Computed values

With r2SCAN meta-GGA, we obtain for Ce2In8Rh in No. 123 a shear modulus of 40.1 GPa and a Young's modulus of 100 GPa.
With r2SCAN meta-GGA, we obtain for Ti4VOs2Cu in P4/mmm a shear modulus of 78.4 GPa and a Young's modulus of 207 GPa.
With r2SCAN meta-GGA, we obtain for AlF6In2Na in No. 225 a shear modulus of 11.6 GPa.
With r2SCAN meta-GGA, we obtain for Li2CeN2 in P-3m1 a shear modulus of 68 GPa and a Young's modulus of 171 GPa.